Calculated properties

formula, symmetry, theory, volume per atom [Å^3/atom]
Ga3Sc5N7P, "P3m1, no. 156", DFT-r2SCAN, 14